Simulation summary

According to OFR2, the neutral point defect Pd<sub>i</sub> in tetragonal Ir<sub>2</sub>PdZn<sub>4</sub> (I4/mmm, tetragonal) (28 atoms/cell) has a density of states N(E) averaged over approximately E<sub>F</sub> ± 0.4 eV of 0.285 states/eV per atom.
At the PBEsol level, V5Ru6Si (Cmmm) shows a density of states N(E) averaged over approximately E<sub>F</sub> ± 0.4 eV of 1.038 states/eV per atom.
According to PBEsol, La2AsSb (C2/m) has a density of states N(E) averaged over approximately E<sub>F</sub> ± 0.4 eV of 0.198 states/eV per atom.
At the TM level, rhombohedral Se<sub>3</sub>Te<sub>4</sub>Y<sub>8</sub>Zn (R-3m, rhombohedral) shows a density of states N(E) averaged over approximately E<sub>F</sub> ± 0.4 eV of 0.454 states/eV per atom.
According to PBEsol, orthorhombic AsHfSc (Pmm2, orthorhombic) has a density of states N(E) averaged over approximately E<sub>F</sub> ± 0.4 eV of 0.707 states/eV per atom.
At the r²SCAN+rVV10 level, C15 Co<sub>2</sub>Nb (Fd-3m, cubic) shows a density of states N(E) averaged over approximately E<sub>F</sub> ± 0.4 eV of 1.417 states/eV per atom.
According to PBEsol, Ni substituting for Rh (12-fold site) in LaSc2Rh9 (C2/m) (1 in 27) has a density of states N(E) averaged over approximately E<sub>F</sub> ± 0.4 eV of 1.012 states/eV per atom.
According to MS-B86bl, Cd substituting for Au (9-fold site) in SrAu4Zn6 (P-6m2) (12.5% Cd) has a density of states N(E) averaged over approximately E<sub>F</sub> ± 0.4 eV of 0.362 states/eV per atom.